Simulation summary

compound & system & functional & remark & result \\
\hline
amorphous porous organosilicate (SiCOH) with a 2:3 molar ratio of methyl groups to silicon (Si$_{27}$C$_{18}$O$_{45}$H$_{54}$ structural model) & reaction Si-CH3 + HF → Si-F + CH4 of one molecule with one Si-CH3 bond, at one 1.84 Å bond picked for a low transition state, with the attacked Si bonded to O at 1.62, O at 1.62, O at 1.63 and C at 1.84 Å, and the leaving C to H at 1.09, H at 1.10, H at 1.10 and Si at 1.84 Å at angles of 110°, 111° and 111° to the bond, at the transition state & r²SCAN+rVV10 & the glass is a bond-switching model & Bader effective charge of the Si being attacked 3.19 e; Bader charge on the leaving C atom -0.68 e; q$_{Bader}$(F of the molecule) -0.80 e; AIM charge on the hydrogen atom being transferred 0.40 e \\
amorphous SiOCN with 11 at.% H (Si$_{40}$O$_{40}$N$_{18}$C$_{10}$H$_{14}$ model) & reaction Si-C + HF → Si-F + H-C of one molecule with one Si-C bond, single representative site, Si-C length 1.84 Å, attacked Si coordination 1 O + 3 C, leaving C coordination 2 H + 2 Si, angles at C of 105, 109 and 114 deg to the bond, intact molecule beside it & r²SCAN+rVV10 & the glass is a bond-switching model & Bader effective charge of the Si being attacked 2.87 e; Bader charge on the leaving C atom -1.48 e; q$_{Bader}$(F of the molecule) -0.81 e; AIM charge on the hydrogen atom being transferred 0.74 e \\
reduced-density amorphous SiO$_2$ & reaction Si-O + HF → Si-F + H-O of one molecule with one Si-O bond, at one 1.63 Å bond picked for a low product, with the attacked Si bonded to 4 O, and the leaving O to 2 Si at an angle of 160° to the bond, in the product & r²SCAN+rVV10 & the glass is a bond-switching model & Bader effective charge of the Si being attacked 3.27 e; Bader charge on the leaving O atom -1.48 e; q$_{Bader}$(F of the molecule) -0.84 e; AIM charge on the hydrogen atom being transferred 0.67 e \\
amorphous hydrogenated silicon carbonitride (a-SiCN:H) containing 39 at.% hydrogen (Si$_{36}$N$_{22}$C$_{28}$H$_{54}$ model) & reaction Si-N + HF → Si-F + H-N of one molecule with one Si-N bond, at one 1.79 Å bond picked for a low product, with the attacked Si bonded to 4 N, and the leaving N to 3 Si at angles of 112° and 127° to the bond, before the molecule comes & r²SCAN+rVV10 & the glass is a bond-switching model & Bader effective charge of the Si being attacked 3.08 e; Bader charge on the leaving N atom -2.32 e \\
Si$_{30}$C$_{10}$O$_{55}$H$_{30}$ supercell representing OSG (SiCOH) with 1 terminal methyl per 3 Si & reaction Si-CH3 + HCl → Si-Cl + CH4 of one molecule with one Si-CH3 bond, before the molecule arrives at one representative 1.83 Å Si–C bond, attacked Si coordinated by 3 O and 1 C, leaving C by 3 H and 1 Si at 109°, 111° and 112° to that bond & r²SCAN+rVV10 & the glass is a bond-switching model & Bader effective charge of the Si being attacked 3.16 e; Bader charge on the leaving C atom -0.74 e \\
hydrogenated amorphous silicon carbide (SiC:H) with 42% H (modelled as Si40C44H60) & reaction Si-CH3 + NH3 → Si-NH2 + CH4 of one molecule with one Si-CH3 bond, at one 1.89 Å bond picked as typical, with the attacked Si bonded to 4 C, and the leaving C to 3 H and 1 Si at angles of 111°, 111° and 112° to the bond, with the molecule beside it, before it reacts & r²SCAN+rVV10 & the glass is a bond-switching model & Bader effective charge of the Si being attacked 2.71 e; Bader charge on the leaving C atom -0.71 e; q$_{Bader}$(N of the molecule) -1.20 e; AIM charge on the hydrogen atom being transferred 0.38 e \\
amorphous Si$_{36}$F$_8$O$_{68}$ representing fluorosilicate glass (SiOF) with 7 at.% F & reaction Si-O + NH3 → Si-NH2 + H-O of one molecule with one Si-O bond, at one 1.61 Å bond picked for a low transition state, with the attacked Si bonded to 1 F and 3 O, and the leaving O to 2 Si at an angle of 135° to the bond, in the product & r²SCAN+rVV10 & the glass is a bond-switching model & Bader effective charge of the Si being attacked 3.24 e; Bader charge on the leaving O atom -1.47 e; q$_{Bader}$(N of the molecule) -1.65 e; AIM charge on the hydrogen atom being transferred 0.67 e \\
amorphous SiO2 with one OH group to six Si (modelled as Si36O75H6) & reaction Si-OH + H2O → Si-OH + H2O of one molecule with one Si-OH bond, at one 1.61 Å bond picked as typical, with the attacked Si bonded to 4 O, and the leaving O to 1 H and 1 Si at an angle of 127° to the bond, with the molecule beside it, before it reacts & r²SCAN+rVV10 & the glass is a bond-switching model & Bader effective charge of the Si being attacked 3.26 e; Bader charge on the leaving O atom -1.48 e; q$_{Bader}$(O of the molecule) -1.25 e; AIM charge on the hydrogen atom being transferred 0.61 e \\